DFT results

| Crystal | Space group | Case | Functional | Remark | E$_{vac}$ − E$_{F}$ [eV] |
|---|---|---|---|---|---|
| Fe3Ir | Pmmn | (100) surface, 6.0 Å film | HSE06 | doubtful: the result may owe much to the strain of another method's geometry | 4.9 |
| Zr3CoSi2 | Pnma | (100) surface, 10.5 Å film | r²SCAN | - | 4.0 |
| Mg2Sc2Zr | I4/mmm | (001) surface, 11.0 Å film | r²SCAN | - | 3.1 |
| rhombohedral MgSc$_{2}$Pd$_{4}$Sn | R$\bar{3}$m, rhombohedral | (11$\bar{2}$0) surface plane, 9.1 Å thin film | HSE06 | - | 3.9 |
| monoclinic WMo$_{10}$ | C2/m, monoclinic | (100) surface plane, 4.8 Å thin film | GGA-PBEsol | - | 4.3 |
| tetragonal VNi | P4/mmm, tetragonal | (110) surface plane, 7.0 Å thin film | HSE06 | - | 4.3 |
| trigonal Ca$_{2}$RuZn$_{6}$ | P$\bar{3}$m1, trigonal | (0001) surface plane, 17.4 Å thin film | HSE06 | - | 3.6 |
| monoclinic Pt$_{7}$Ag$_{4}$ | C2/m, monoclinic | (001) surface plane, 20.1 Å thin film | SG4 | - | 5.4 |
| PdAu$_{4}$In | - | (100)-cut slab, ca. 9 Å thick, in the ordered crystal's own setting, outermost Au sites occupied by Ni | HSE06 | doubtful | 4.1 |
| tetragonal HfMo$_{2}$Ga$_{2}$ | P4/mbm, tetragonal | (100) surface plane, 10.3 Å thin film | r²SCAN | - | 4.3 |
| ScZr$_{3}$In$_{3}$ | - | (0001)-cut slab, ca. 12 Å thick, in the ordered crystal's own setting, outermost In sites occupied by Al | r²SCAN | - | 3.9 |
| trigonal Mn$_{2}$Co$_{3}$Ge | P$\bar{3}$m1, trigonal | (10$\bar{1}$0) surface plane, 3.5 Å thin film | GGA-PBEsol | - | 4.4 |